DFT results

Within Boltzmann equation in PET-MAD, on a structure that the potential relaxed and DFT didn't, Ag1 Cs1 Si1 Te3 (P2_13, no. 198) (temperature: 300) is found to have a direction-averaged lattice thermal conductivity at 300 K from the phonon BTE with a machine-learning interatomic potential of 0.15 W/(m K), a lattice thermal conductivity along the most conductive direction at 300 K from the Boltzmann transport equation with a machine-learned potential of 0.15 W/(m K), a lowest directional lattice thermal conductivity at 300 K from the Boltzmann transport equation with a machine-learning interatomic potential of 0.15 W/(m K), a κ_ph anisotropy ratio (max/min, 300 K, MLFF + BTE) of 1.00, a mean phonon thermal conductivity κ_ph at 300 K for isotopically pure material (Boltzmann transport, machine-learned force field) of 0.15 W/(m K) and an average phonon linewidth-to-frequency ratio at 300 K from the Boltzmann transport equation with a machine-learned interatomic potential of 7.59 %.

As2 Cd2 Cu1 Se6 Tl1 (I-42m, no. 121) (temperature: 300) was studied in Boltzmann equation in PET-MAD, on a structure that the potential relaxed and DFT didn't, where its direction-averaged lattice thermal conductivity at 300 K from the phonon BTE with a machine-learning interatomic potential equals 0.32 W/(m K), its lattice thermal conductivity along the most conductive direction at 300 K from the Boltzmann transport equation with a machine-learned potential equals 0.32 W/(m K), its lowest directional lattice thermal conductivity at 300 K from the Boltzmann transport equation with a machine-learning interatomic potential equals 0.32 W/(m K), its κ_ph anisotropy ratio (max/min, 300 K, MLFF + BTE) equals 1.02, its mean phonon thermal conductivity κ_ph at 300 K for isotopically pure material (Boltzmann transport, machine-learned force field) equals 0.32 W/(m K) and its average phonon linewidth-to-frequency ratio at 300 K from the Boltzmann transport equation with a machine-learned interatomic potential equals 4.69 %.